DFT results

[DFT (PBEsol)] Ru2Ni3Si10 (space group No. 71): enthalpy of formation = -0.5 eV/atom
[MACE-MPA-0+D3(BJ) (machine-learned potential)] NaBaP (10-10) (space group No. 189), film 20.4 angstroms in thickness: γ_surf = 0.8 J/m²